Compound	System	Method	Remark	Formation enthalpy change of the defect in charge state 0 with uniaxial loading along [110] to +1% strain, preferred orientation [meV]
gallium monoarsenide	Ag_Ga, most favourable atomic arrangement for each defect charge	hybrid DFT (HSE06)	it may have changed its form	-66